Formula & Symmetry & Case & Theory & Remark & Result \\
\hline
amorphous SiO$_2$ surface with 4.1 OH groups per nm² & - & band of the antisymmetric N-C stretch of CH3 bonded to N (the higher in wavenumber of 2 such; one mode per cell) at the reacting site after the step O-H* + SiMe2(NMe2)2 → O-SiMe(NMe2)2* + CH4, 1.5 nm² cell & rev-vdW-DF2 & not checked against measurements; one small patch, and a learned potential made the glass; the product may have lower forms & IR intensity per cell with the field normal to the surface 9.4 km/mol \\
Ge(100)-(2×1) with one OH and one H coadsorbed on each dimer in a non-alternating arrangement along the row & - & C atom (in C11H24HfN3; bonded to 3 H and N; one of 6 alike) of reacted HfCp(NMe2)3 (turned into C11H24HfN3 (with H from the slab, on O)), coverage 0.78 per nm² & HSE06 ΔSCF on r2SCAN+rVV10 geometries & not checked against measurements; other products may be lower & carbon 1s binding energy relative to that of C bonded to 3 H and one N in cyclopentadienyl tris(dimethylamino)hafnium vapour -0.70 eV \\
indium zinc oxide (amorphous, 2 In per 1 Zn) & - & O atom (bonded to 3 In and 1 Zn at 2.02 to 2.38 Å), defect-free, quenched sample 7 & r2SCAN meta-GGA & such values missed their lab check; a learned potential made the glass & ¹⁷O quadrupole coupling C_Q (eQV_zz/h) 4.23 MHz; electric-field-gradient (EFG) asymmetry η 0.09 \\
an O vacancy near the interface of amorphous SiO2 on monolayer MoS2 & - & 6.5 Å into the amorphous SiO2 from interface 2, at a site bonded to 2 Si, Fermi level at the VBM of monolayer MoS2, against O2 molecules & HSE06+D3(BJ) & one site in one model; a nearby site is lower; a lower state of another sort isn't counted; not converged with the cell's size; not checked against measurements & formation energy of the defect with charge q = +1 7.55 eV \\
InAlP$_2$ & P$\bar{4}$m2 & silver-for-aluminum substitution (Ag$_{\mathrm{Al}}$) & DD-RSH-CAM & - & 300 K emission peak width (FWHM) for capture of a CBM electron by the -1 charge state 0.21 eV \\
dissociation of adsorbed Cp into adsorbed cyclo[CCHCHCHCH] and an adsorbed H atom on Pt(111) & - & - & rev-vdW-DF2 & not checked against measurements & Δ$_r$E for separately adsorbed species 0.78 eV \\
zinc blende AlN with Be on 25% of the cation sites and Ge on 25% of the cation sites & - & stress-free, one quasi-random Al24Be12Ge12N48 cell & r2SCAN+rVV10 & not checked against measurements & relative energy with respect to the wurtzite phase 15.3 meV per formula unit \\
SiH$_4$* → SiH$_3$* + H*, Co/Si-terminated CoSi(100), 0.6 iPr-dad nm⁻² precoverage & - & 1.56 nm² cell, iPr-dad: 1,4-diisopropyl-1,4-diazabutadiene & rev-vdW-DF2 & this method missed its lab check on clean surfaces' barriers; the saddle has no imaginary mode on a rigid slab; the saddle is mainly another motion than the bond's breaking; the clean surface's value is doubtful; the clean surface's cell may differ in width & difference in gas-referenced transition-state energy between the covered and clean surfaces (covered − clean) -0.12 eV \\
near-interface V_O plus Cl for SiO$_2$ on Si(001) (interface model 2) & - & 0.8 Å into the Si from interface 1 & r2SCAN meta-GGA & one site in one model; not checked against measurements & binding energy E$_b$ with respect to a free Cl atom (E$_F$ at the Si VBM, E$_b$ > 0 if bound) 2.38 eV; E$_{bind}$ (isolated Cl atom reference, E$_F$ = E$_V$ + E$_g$/2 of Si, > 0 if bound) 2.00 eV \\
Zr at the Rh Σ3 (112)[1$\bar{1}$0] symmetric tilt GB (fcc) & - & one solute atom per 0.71 nm² & GGA-PBEsol & the same calculation in r2SCAN missed its lab check & E$_{seg}$,min (from a bulk Rh substitutional site, negative if bound) -0.42 eV \\
the reaction CH2CH(CH)O* → CHCH(CH)O* + H* on Ir(100) & - & - & harmonic transition-state theory on rev-vdW-DF2 & this method missed its lab check on barriers & base-10 logarithm of the forward reaction rate constant in s⁻¹ at 200 °C 7.4; base-10 logarithm of the forward reaction rate constant in s⁻¹ at 300 °C 8.5; base-10 logarithm of the forward reaction rate constant in s⁻¹ at 400 °C 9.2; log10 of the reverse reaction rate per site in s⁻¹ at unit coverages and 300 °C 6.5 \\
bare bixbyite In2O3(111) & - & F atom (in F5Mo; bonded to Mo, and to In of the surface; F-Mo 1.93 Å, F-surface In 2.30 Å; one of 2 alike) of reacted MoF6 (split into F5MoO (with O from the slab, on In) and F (on In)), coverage 0.56 per nm² & r2SCAN on r2SCAN+rVV10 geometries & other products may be lower; less sure, as electrons probably drifted into a level that the hole pulls down & q$_{Bader}$(F) with the core hole (hole charge included) 0.00 e; adsorbate Bader electron gain in the core-hole state (overstates charge transfer) 0.25 \\